DFT results

Task: estimate the PET-OMAD-S (machine-learned potential) result for indium antimonide.
Answer: empirical-model Hv 3.530 GPa, longitudinal wave velocity of the polycrystalline aggregate 3.750 km/s, transverse elastic wave velocity in the polycrystal 2.029 km/s and Debye temperature ΘD from the average sound velocity 206.9 K
Measurements on it find a Knoop hardness of 2.2 GPa, a longitudinal speed of sound of 3.59 km/s (293 K), a transverse speed of sound of 1.91 km/s (293 K) and a Debye temperature of 203 K (referred to 0 K).

Q: What does PET-OMAD-S (machine-learned potential) give for gallium antimonide?
A: The empirical-model Hv is 3.973 GPa, the longitudinal wave velocity of the polycrystalline aggregate is 3.861 km/s, the transverse elastic wave velocity in the polycrystal is 2.172 km/s and the Debye temperature ΘD from the average sound velocity is 235.5 K.
When it is measured, the Knoop hardness is 450 kgf/mm², or 4.41 GPa (300 K), the longitudinal speed of sound is 4.3 km/s, the transverse speed of sound is 2.52 km/s and the Debye temperature is 274 K (zincblende, 200 K, calorimetric).